First-principles data

r2SCAN meta-GGA gives alpha-TiAu (uniaxially strained by -1.6% along [001]) an average transverse strain of 0.631 %.

DFT (PBEsol) predicts that MnP-type ruthenium monophosphide has a spectral reflectance at 589 nm of 44.61 %, a refractive index at 589 nm of 3.828, an imaginary part of the refractive index at 589 nm of 2.082, a refractive index at 193 nm of 2.438 and an imaginary part of the refractive index at 193 nm of 2.584.

DFT (PBEsol) predicts that V2Al (No. 139) has a C13 of 102.0 GPa, a C33 of 245.9 GPa, a C44 of 123.3 GPa, a Hill-averaged Poisson ratio of 0.246, a v_L (polycrystal) of 7.488 km s⁻¹ and a transverse acoustic velocity v_T in polycrystalline form of 4.346 km s⁻¹.

LAK predicts that Hg3MgS2Se2 (No. 35) has a volume of 28.1 Å³/atom.

DFT (PBEsol) gives AgHg2AlS4 (No. 121) (remark: doubtful) a hole effective mass m_h* harmonically averaged over directions of 1.106 m_e.

r2SCAN meta-GGA predicts that CsK5As2 (No. 156) (constrained to the CsK5P2 lattice) has a mean NN distance of 3.358 Å and a mean distance between the arsenic site and the 11 closest atoms of 3.568 Å.

r2SCAN meta-GGA predicts that y-YDS (biaxial ε_∥ = -1%, (010) plane) (remark: doubtful) has a hole effective mass m_h* harmonically averaged over directions of 4.170 m_e.

DFT (PBEsol) gives SrRu2SiP (No. 107) a volume of 17.3 Å³/atom.